Calculated properties

ordered Rb₀.₅K₀.₅AgTe (P3̄m1), Co substitutional on Ag, 1 in 8 / PBEsol (remark: doubtful: the run may have ended in a false, metastable or unconverged electronic or spin state) / substitution energy: 1.89 eV
Sr₂PdZn₅ (P2₁/m), Ni substitutional on Zn (3-fold site), 1 in 20 / PBEsol / substitution energy: 0.58 eV
ZrIrP (P31m), Ni substitutional on Ir, 1 in 9 / MACE-MPA-0 (machine-learned potential) / substitution energy: 0.17 eV
NbMoSi2C4 (P3m1), Sb substituting for Si (site 1 of 2), 1 in 8 / PBEsol / substitution energy: 2.72 eV
ordered LiIn₀.₅Ga₀.₅Se₂ (I4̄), Pb substitutional on Ga, 1 in 5 / PET-OMat-S (machine-learned potential) / substitution energy: 1.44 eV
HfTeH₂ (R3m), I substitutional on Te, 1 in 16 / SevenNet-0 (machine-learned potential) / substitution energy: 0.17 eV
Y2IrNi3As4 (P-4m2), Pb substituting for As (site 1 of 3), 1 in 16 / LDA (remark: doubtful: it includes the strain energy of another functional's geometry) / substitution energy: 1.93 eV
TiIrGe (P6̄2c), Sb substitutional on Ge, 1 in 12 / PBEsol / substitution energy: 0.66 eV